Computed values

We ran r2SCAN ΔSCF on r2SCAN+rVV10 geometries on a Cl atom (bonded to Si of the surface) of reacted atomic Cl (bonded to the surface, from which CH3 came loose) on CH₃-terminated amorphous SiO₂ (4.1 Si-CH₃ nm⁻²) (surface concentration Γ = 0.69 nm⁻²) (remark: its lab check passed, but had no case like this; one small patch, and a learned potential made the glass; other products may be lower) and found that its Cl 2p3/2 core ionization energy (relative to the vacuum level of the surface with no adsorbate, calibrated using one experimental peak) is 204.97 eV.
We ran PBEsol ΔSCF on r2SCAN+rVV10 geometries on a Cl atom (in Cl3OW; bonded to W, and to Ru of the surface) of reacted WOCl4 (split into Cl3OW (on Ru) and Cl (on Ru)) on bare Ru(0001) (coverage 0.99 per nm²) (remark: its lab check passed, but had no case like this; other products may be lower) and found that its Cl 2p3/2 core-level binding energy relative to E_F (calibrated against one experimental peak) is 199.17 eV.
When a Cl atom (in Cl4Mo; bonded to Mo, and to Al of the surface; Cl-Mo 2.63 Å, Cl-surface Al 2.23 Å) of the adsorbed product of the step MoCl5 → MoCl4* + Cl* on pristine α-Al₂O₃(0001) (surface concentration Γ = 0.73 nm⁻²) is calculated with HSE06 ΔSCF on r2SCAN+rVV10 geometries (remark: its lab check passed, but had no case like this; the product may have lower forms), the Cl 2p3/2 core ionization energy (relative to the vacuum level of the surface with no adsorbate, calibrated using one experimental peak) is 204.36 eV.
When a Cl atom (bonded to Si of the surface) of reacted ClF3 (split into Cl (on Si) and 3 × F (on Si)) on Si(100)-(2×1), with one Cl on each dimer atom (coverage 0.85 per nm²) is calculated with r2SCAN ΔSCF on r2SCAN+rVV10 geometries (remark: other products may be lower), the Cl 2p3/2 core ionization energy (relative to the vacuum level of the surface with no adsorbate, calibrated using one experimental peak) is 204.23 eV.
When a Cl atom (bonded to Hf of the surface) of reacted HfCl4 (split into Cl3Hf (on Hf and O) and Cl (on Hf)) on hydroxylated (1̄11) face of monoclinic-phase HfO₂ bearing 2.3 terminal and 2.3 bridging OH groups per square nanometer (surface concentration Γ = 0.76 nm⁻²) is calculated with HSE06 ΔSCF on r2SCAN+rVV10 geometries (remark: its lab check passed, but had no case like this; other products may be lower), the Cl 2p3/2 core ionization energy (relative to the vacuum level of the surface with no adsorbate, calibrated using one experimental peak) is 202.53 eV.